tetragonal TaHf4C5 (space group I4/mmm, #139) by PBEsol → electronic density of states near the Fermi level (within about 0.2 eV) 0.190 states/eV per atom